Calculated properties

Q: What does GAM give for CdHgSTe (Pmm2) (-0.8% biaxial strain in the (001) plane)?
A: The volume per atom is 32.7 Å³/atom.

Q: What does WC give for Rb$_3$GaH$_6$ (Fm$\bar{3}$m)?
A: The volume per atom is 16.9 Å³/atom.

Q: What does PET-OMat-S (machine-learned potential) give for TiIrZnAl (F$\bar{4}$3m)?
A: The volume per atom is 14.6 Å³/atom.

Q: What does HSE06 give for Hf$_4$PdHg (P4/mmm)?
A: The volume per atom is 20.6 Å³/atom.